Simulation summary

Be dissolved interstitially in amorphous silicon nitride SiN:H with 20% H (charge state 0, averaged over the lowest-energy site in each cell) was studied in DFT-r2SCAN (remark: this method missed its lab check; the glass is a bond-switching model; the guest binds to a flaw of the glass in some cells), where its nearest-neighbor distance of Be equals 1.57 Å. Within DFT-r2SCAN, Be on Al's site at the Al core of the 90° Shockley partial in AlAs [F-43m] (Burgers vector 1/6⟨112⟩, line along ⟨110⟩, glide plane (111), core structure: glide set, with the double-period reconstruction, one defect per 16.1 Å of line) is found to have a Be nearest-neighbour distance at the dislocation core (q = +1) of 2.19 Å, a Loewdin partial charge of the beryllium atom at the dislocation core, for overall defect charge +1 of 1.35 e, a separation between the most favourable binding site and the centre of the dislocation core in charge state +1 of 3.5 Å and an excess Voronoi cell volume in the defect-free core at its preferred segregation site (charge state +1) of 6.2 %.